Simulation summary

Within r2SCAN, the (001) facet of Zr2CoSi2 in C2/m (film 8.2 angstroms in thickness) is found to have an average nearest-neighbour interatomic distance of 2.453 Å, an extent of the slab's atomic coordinates along the surface normal of 6.362 Å and a shortest nearest-neighbor distance of 2.236 Å.
The (010) surface of In2Au2Sn in P21/m (7.1 Å film) was studied in r2SCAN, where its average nearest-neighbour interatomic distance equals 2.784 Å, its extent of the slab's atomic coordinates along the surface normal equals 5.179 Å and its shortest nearest-neighbor distance equals 2.711 Å.
Within r2SCAN, the (001) facet of TaNb11 in Immm (film 9.8 angstroms in thickness) is found to have an average nearest-neighbour interatomic distance of 2.777 Å, an extent of the slab's atomic coordinates along the surface normal of 7.937 Å and a shortest nearest-neighbor distance of 2.744 Å.
The (010) facet of ScTi2N3 in Immm (film 4.3 angstroms in thickness) was studied in r2SCAN, where its average nearest-neighbour interatomic distance equals 2.077 Å, its extent of the slab's atomic coordinates along the surface normal equals 2.332 Å and its shortest nearest-neighbor distance equals 2.036 Å.
Within r2SCAN, the (100) surface of Au4Cu4In in I4/m (12.1 Å film) is found to have an average nearest-neighbour interatomic distance of 2.566 Å, an extent of the slab's atomic coordinates along the surface normal of 10.83 Å and a shortest nearest-neighbor distance of 2.479 Å.
Within r2SCAN, the (001) facet of Mn3Fe4 in I4/mmm (film 9.8 angstroms in thickness) is found to have an average nearest-neighbour interatomic distance of 2.490 Å, an extent of the slab's atomic coordinates along the surface normal of 9.087 Å and a shortest nearest-neighbor distance of 2.442 Å.
Within HSE06, the (010) facet of ordered Cd0.4Hg0.4Zn0.2S in Cm (film 6.1 angstroms in thickness) is found to have an average nearest-neighbour interatomic distance of 2.416 Å, an extent of the slab's atomic coordinates along the surface normal of 4.486 Å and a shortest nearest-neighbor distance of 2.270 Å.
Within HSE06, the (11-20) facet of InSiO3 in P-31m (film 9.5 angstroms in thickness) is found to have an average nearest-neighbour interatomic distance of 1.792 Å, an extent of the slab's atomic coordinates along the surface normal of 9.010 Å and a shortest nearest-neighbor distance of 1.610 Å.
The (010) facet of PdNiGeSi in Pmc2_1 (film 5.9 angstroms in thickness) was studied in r2SCAN, where its average nearest-neighbour interatomic distance equals 2.342 Å, its extent of the slab's atomic coordinates along the surface normal equals 4.792 Å and its shortest nearest-neighbor distance equals 2.297 Å.
Within r2SCAN, the (100) facet of Fe4Co5 in I4/mmm (film 8.4 angstroms in thickness) is found to have an average nearest-neighbour interatomic distance of 2.389 Å, an extent of the slab's atomic coordinates along the surface normal of 6.983 Å and a shortest nearest-neighbor distance of 2.345 Å.
The (001) surface of rock-salt ZrN in Fm-3m (6.8 Å film) was studied in r2SCAN, where its average nearest-neighbour interatomic distance equals 2.230 Å, its extent of the slab's atomic coordinates along the surface normal equals 4.743 Å and its shortest nearest-neighbor distance equals 2.160 Å.
A sheet of ordered Sn0.5Ge0.5In2Te4 in C2/m (2 ML) was studied in r²SCAN+rVV10, where its average nearest-neighbour interatomic distance equals 2.842 Å, its thickness t measured between outermost atomic centres equals 24.47 Å and its average layer-to-layer distance equals 13.85 Å.
Within r2SCAN, the (110) facet of ordered Zr0.6Ti0.4N in I4/mmm (film 8.9 angstroms in thickness) is found to have an average nearest-neighbour interatomic distance of 2.115 Å, an extent of the slab's atomic coordinates along the surface normal of 6.837 Å and a shortest nearest-neighbor distance of 1.978 Å.
The (110) facet of ZrNbMn2 in Fm-3m (film 8.7 angstroms in thickness) was studied in r2SCAN, where its average nearest-neighbour interatomic distance equals 2.678 Å, its extent of the slab's atomic coordinates along the surface normal equals 8.092 Å and its shortest nearest-neighbor distance equals 2.585 Å.
The (100) facet of NbWMo3 in I4mm (film 9.5 angstroms in thickness) was studied in r2SCAN, where its average nearest-neighbour interatomic distance equals 2.603 Å, its extent of the slab's atomic coordinates along the surface normal equals 8.042 Å and its shortest nearest-neighbor distance equals 2.487 Å.
Within r²SCAN+D3(BJ), a sheet of HfTe2 in R-3m (2 ML) is found to have an average nearest-neighbour interatomic distance of 2.880 Å, a thickness t measured between outermost atomic centres of 10.46 Å and an average layer-to-layer distance of 6.969 Å.